Simulation summary

Task: estimate the MACE-MPA-0 (machine-learned potential) result for Mg₃La₂Co₂ (C2/m).
Answer: formation enthalpy -0.1 eV/atom

Task: estimate the HISS+SOC result for Sr₂IrPtSn₄ (Amm2).
Answer: calculated Eg 0.0 eV

Task: estimate the MS-PBEl result for Sr₇CaSb₂As₂ (Immm) (close dopant pair).
Answer: density of states within about 0.4 eV of the Fermi energy 0.460 states/eV per atom

Q: What does PET-OMat-S (machine-learned potential) give for the point defect Ta_Cu (site 2 of 2) in famatinite-type Cu₃AsSe₄ (substitution level 1/15)?
A: The energy of substitution is -0.5 eV.

Task: estimate the MACE-MPA-0 (machine-learned potential) result for the point defect In_Zr (12-fold site) in Zr₅Te₄ (I4/m) (substitution level 1/15).
Answer: energy of substitution 1.1 eV

Q: What does M06-SX give for the point defect B_Al (9-fold site) in RuAl₃ (P4₂/mnm) (substitution level 1/24)?
A: The calculated largest gap near EF is 0.334 eV and the calculated gap between the highest occupied and lowest unoccupied levels is 0.334 eV.

Task: estimate the DFT (PBEsol) result for Hf₆TiC₅N₂ (Cm).
Answer: density of states within about 0.4 eV of the Fermi energy 0.198 states/eV per atom

Q: What does r²SCAN+D3(BJ)-ATM give for a neutral Au vacancy in HfAuAl (F-43m) (48-atom cell, from the pure elements)?
A: The formation energy E_f is 3.8 eV.

Q: What does MACE-MPA-0+D3(BJ) (machine-learned potential) give for CsTlO₂ (R-3m)?
A: The volume is 18 A^3/atom.

Q: What does DFT (PBEsol) give for the Mg₂Pd₄AuBi (11-20) surface (R-3m) (11.3 Å slab)?
A: The work function Φ is 4.4 eV.

Q: What does B3PW91 give for hexagonal Mg₃BN₃?
A: The calculated largest gap near EF is 2.973 eV and the calculated gap between the highest occupied and lowest unoccupied levels is 2.973 eV.

Task: estimate the DFT (r2SCAN) result for the point defect F_N in ZrWN (P4/nmm) (substitution level 1/8).
Answer: energy of substitution 0.6 eV

Task: estimate the DFT (PBEsol) result for the rocksalt KBr (001) surface (Fm-3m) (13.1 Å slab).
Answer: optical absorption of the free-standing film at λ = 589 nm 0.000 % and optical absorption of the free-standing film at λ = 193 nm 11.61 %

Task: estimate the DFT (PBEsol) result for Ta3Nb2C5 (Immm).
Answer: calculated Eg 0.0 eV

Q: What does rVV10 give for Mg substituting for Cu (site 1 of 2) in Cu2ZnSnO4 (Pmm2) (1 in 8)?
A: The spin polarisation near the Fermi level is 3.82 %, the net spin magnetic moment per cell is 0.234 Bohr magnetons and the largest on-site spin moment is 0.531 Bohr magnetons.

Q: What does DFT (PBEsol) give for CaMnIn₄Se₈ (R3m)?
A: The a is 8.130 Å and the c lattice constant is 19.47 Å.

Task: estimate the MACE-MPA-0 (machine-learned potential) result for La₃NiIn₃Ge₂ (P-62m).
Answer: lowest zone-centre optic mode frequency (negative when imaginary) 70.85 cm⁻¹

Q: What does PET-OMAD-S (machine-learned potential) give for Cd₂MgHg₃Zn₂S₈ (C2)?
A: The polycrystalline transverse sound velocity is 1.893 km s⁻¹ and the elastic Debye temperature θD is 222.6 K.

Q: What does DFT (LDA) give for the (11-20) surface of Sc4C2SSe (P-6m2) (3.4 Å film)?
A: The calculated Eg^dir is 1.379 eV.

Q: What does SevenNet-0 (machine-learned potential) give for the point defect Oᵢ⁰ in Ti₅NbAl₆ (Immm) (36-atom supercell, referenced to the pure elements) (remark: doubtful)?
A: The formation energy E_f is -3.6 eV.

Q: What does DFT (PBEsol) give for the (100) surface of Ir4Pt5 (I4/mmm) (16.5 Å film)?
A: The work function Φ is 5.2 eV.

Q: What does rMS-RPBEl give for the YAlC (110) surface (Cmcm) (6.5 Å slab)?
A: The work function Φ is 2.8 eV.

Q: What does SCAN+rVV10 give for Nb3WS8 (R-3m)?
A: The density of states within about 0.4 eV of the Fermi energy is 0.495 states/eV per atom.

Task: estimate the optB88-vdW result for Zr₆AgIn (Pm-3).
Answer: density of states within about 0.4 eV of the Fermi energy 1.020 states/eV per atom